Computed values

Ni2Sn5 (C2/c); r2SCAN; ΔHf: 0.02 eV/atom
BaZn2InSn (P4/nmm); r2SCAN; ΔHf: -0.46 eV/atom
ordered Hf0.25Zr0.75Zn2 (P3m1); r2SCAN; ΔHf: -0.34 eV/atom
La2YAg (I4/mmm); r2SCAN; ΔHf: -0.12 eV/atom
Br4CsIn2 (C2); r²SCAN+rVV10; ΔHf: -1.16 eV/atom
GeN2Ti4Zn (P-6m2); r2SCAN; ΔHf: -1.22 eV/atom
Ba3Mn2O9Pu (P-3m1); r²SCAN+U; ΔHf: -2.77 eV/atom
CCuO5Sr2 (I-42m); r2SCAN; ΔHf: -2.20 eV/atom
Bi2F8Ra (C2/m); r2SCAN; ΔHf: -3.05 eV/atom
C18H14ClNO2 (P21); r²SCAN+rVV10; ΔHf: -0.06 eV/atom
CaS4Sr2Y (P2/m); r2SCAN; ΔHf: -2.39 eV/atom
Br6NaNpTl (P-31c); r²SCAN+U; ΔHf: -1.54 eV/atom
CrIr5Ti2 (Pbam); r2SCAN; ΔHf: -0.71 eV/atom
BaBr6Cs2Tl (P21/c); r²SCAN+rVV10; ΔHf: -1.74 eV/atom
AcBr6CsSr (P-31c); r²SCAN+rVV10; ΔHf: -2.25 eV/atom
Ir2PSn (P21/c); r2SCAN; ΔHf: -0.45 eV/atom
InIr5Ta4 (Pmmm); r2SCAN; ΔHf: -0.55 eV/atom
As2La6Pt (P-62m); r²SCAN+rVV10; ΔHf: -1.05 eV/atom
AuI6Np (C2/m); r²SCAN+rVV10; ΔHf: -0.67 eV/atom
CrMg6O8V (P4/mmm); r²SCAN+U; ΔHf: -2.72 eV/atom
MgO7P2V (C2); r²SCAN+U; ΔHf: -2.66 eV/atom
Rb2S (Pnma); r²SCAN+rVV10; ΔHf: -1.23 eV/atom; vs experiment: Rb2S (Fm-3m): formation enthalpy = -348.3 kJ/mol (298 K)
Ag2CuAl (P4mm); r2SCAN; ΔHf: -0.06 eV/atom
B2Ru5TiZr2 (P4/mbm); r2SCAN; ΔHf: -0.73 eV/atom